According to r2SCAN meta-GGA, a B-for-Mg substitution adjacent to a B-for-Mg substitution in Mg1 O1 in Fm-3m (charge +2, atom: Mg with 6 O at 2.00 to 2.19 Å and 1 B at 2.41 Å, 2.4 Å from the defect) has a ground-state q_Bader(Mg) of 1.66 e and a Δq_Bader(Mg) relative to the pristine bulk of -0.01 e.